DFT results

With r²SCAN+rVV10, we obtain for the reaction HF(g) → HF(surface, split or whole) on hydroxylated (001) surface of anatase TiO₂, carrying 4.7 terminal OH per nm², with 4.7 HF per nm² adsorbed (1.28 nm² slab cell) (remark: not checked against measurements; a rebuilt layer, which a real surface needn't reach) a cumulative average reaction energy up to this coverage, starting from zero of -1.31 eV and an average reaction energy from 3.1 per nm² to this coverage of -1.34 eV. With r²SCAN+rVV10, we obtain for the reaction H2S(g) → S(surface) + H2(g) on Mo(110) surface carrying 3.6 adsorbed sulfur atoms per nm², with no termination before adsorption (0.84 nm² slab cell) (remark: this method missed its lab check) a cumulative average reaction energy up to this coverage, starting from zero of -3.31 eV. Calculations on the reaction 1/2 H2(g) → H(surface) on reconstructed, initially clean β-Ga₂O₃(010) surface with 14.6 adsorbed H atoms per nm² (1.37 nm² slab cell) with rev-vdW-DF2//r²SCAN+rVV10 (remark: not checked against measurements; a rebuilt layer, which a real surface needn't reach) yield a cumulative average reaction energy up to this coverage, starting from zero of -0.35 eV and an average reaction energy from 10.2 per nm² to this coverage of -0.02 eV. Calculations on the reaction F(g) → F(surface) on F adsorbed on clean Si(100)-p(2×2) with tilted dimers, 6.8 atoms/nm² (1.18 nm² slab cell) with r²SCAN+rVV10 (remark: this method missed its lab check on metals) yield a cumulative average reaction energy up to this coverage, starting from zero of -5.73 eV. Calculations on the reaction OH(surface) + 1/2 Br2(g) → Br(surface) + 1/2 O2(g) + 1/2 H2(g) on hydroxylated monoclinic HfO₂ (001) slab, 7.6 bridging OH per nm², 7.6 OH per nm² replaced by Br (1.05 nm² slab cell) with rev-vdW-DF2//r²SCAN+rVV10 (remark: not checked against measurements) yield a cumulative average reaction energy up to this coverage, starting from zero of 2.19 eV. With HSE06//r²SCAN+rVV10, we obtain for the reaction O(surface) + 2 HF(g) → 2 F(surface) + H2O(g) on initially bare amorphous Al2O3, after replacing 0.9 O per nm² by 2 F each (1.11 nm² cell) (remark: not checked against measurements; a rebuilt layer, which a real surface needn't reach; one patch of a glass that a learned potential made; the slab may be too thin) a cumulative average reaction energy up to this coverage, starting from zero of -2.92 eV. With HSE06//r²SCAN+rVV10, we obtain for the reaction HF(g) → F(surface) + 1/2 H2(g) on initially bare Si0.5Ge0.5(100), with buckled dimers (p(2×2)), after adsorbing 8.2 F per nm² (1.23 nm² cell) (remark: r2SCAN+rVV10 missed its lab check on metals; a rebuilt layer, which a real surface needn't reach; one random arrangement of the alloy) a cumulative average reaction energy up to this coverage, starting from zero of -1.49 eV. Calculations on the reaction HF(g) → HF(surface, split or whole) on reconstructed hydroxylated hexagonal La₂O₃(0001) with OH groups after adsorption of 0.8 HF/nm² (1.20 nm² slab cell) with r²SCAN+rVV10 (remark: not checked against measurements; a rebuilt layer, which a real surface needn't reach) yield a cumulative average reaction energy up to this coverage, starting from zero of -2.10 eV. Calculations on the reaction N(surface) + 3 HF(g) → 3 F(surface) + NH3(g) on rearranged form of amorphous Si3N4 with F and NH, after replacing 1.7 N per nm² by 3 F each (1.16 nm² slab cell) with rev-vdW-DF2//r²SCAN+rVV10 (remark: not checked against measurements; a rebuilt layer, which a real surface needn't reach; its edge-sharing tetrahedra may be unusually reactive; one patch of a glass that a learned potential made) yield a cumulative average reaction energy up to this coverage, starting from zero of -3.97 eV and an average reaction energy from 0.9 per nm² to this coverage of -3.64 eV. Calculations on the reaction O(surface) + F2(g) → 2 F(surface) + 1/2 O2(g) on F-substituted a-InGaZnO₄ (initially bare, 0.9 O nm⁻² replaced, 2 F for each) (1.16 nm² slab cell) with HSE06//r²SCAN+rVV10 (remark: not checked against measurements; one patch of a glass that a learned potential made) yield a cumulative average reaction energy up to this coverage, starting from zero of -4.87 eV. Calculations on the reaction 1/2 H2(g) → H(surface) on W(110) surface carrying 21.2 adsorbed hydrogen atoms per nm², with no termination before adsorption (0.85 nm² slab cell) with RPBE//r²SCAN+rVV10 (remark: r2SCAN+rVV10 missed its lab check) yield a cumulative average reaction energy up to this coverage, starting from zero of -0.39 eV and an average reaction energy from 14.2 per nm² to this coverage of -0.01 eV. Calculations on the reaction OH(surface) + HCl(g) → Cl(surface) + H2O(g) on surface obtained from hydroxylated MgO(111) (13.1 bridging OH per nm²) by 9.8 OH-to-Cl substitutions per nm² (0.92 nm² slab cell) with HSE06//r²SCAN+rVV10 (remark: not checked against measurements; a rebuilt layer, which a real surface needn't reach; this coverage is unstable against its neighbours, or a lower structure was missed) yield a cumulative average reaction energy up to this coverage, starting from zero of 0.32 eV and an average reaction energy from 6.6 per nm² to this coverage of 0.63 eV. Calculations on the reaction Br(g) → Br(surface) on Al(110) surface carrying 17.8 adsorbed bromine atoms per nm², with no termination before adsorption (0.90 nm² slab cell) with RPBE//r²SCAN+rVV10 (remark: r2SCAN+rVV10 missed its lab check; a rebuilt layer, which a real surface needn't reach) yield a cumulative average reaction energy up to this coverage, starting from zero of -2.33 eV. Calculations on the reaction OH(surface) + HF(g) → F(surface) + H2O(g) on AlN(10-10), with one OH on each top Al and one H on each top N, after replacing 6.5 OH per nm² by F (0.93 nm² slab cell) with r²SCAN+rVV10 (remark: not checked against measurements; the starting surface has a lower form) yield a cumulative average reaction energy up to this coverage, starting from zero of -0.46 eV and an average reaction energy from 4.3 per nm² to this coverage of -0.47 eV. Calculations on the reaction HF(g) → HF(surface, split or whole) on hydroxyl-covered (111) facet of bixbyite-structured Y₂O₃ carrying 3.1 bridged OH groups per square nanometer, after taking up 3.1 HF per square nanometer (1.94 nm² slab cell) with HSE06//r²SCAN+rVV10 (remark: not checked against measurements; a rebuilt layer, which a real surface needn't reach) yield a cumulative average reaction energy up to this coverage, starting from zero of -2.06 eV and an average reaction energy from 2.1 per nm² to this coverage of -1.96 eV. With RPBE//r²SCAN+rVV10, we obtain for the reaction HI(g) → I(surface) + 1/2 H2(g) on initially clean RuAl(110) after adsorption of 12.0 I atoms per nm² (1.00 nm² slab cell) (remark: r2SCAN+rVV10 missed its lab check; a rebuilt layer, which a real surface needn't reach; r2SCAN+rVV10's magnetism here may be an artefact) a cumulative average reaction energy up to this coverage, starting from zero of -0.62 eV.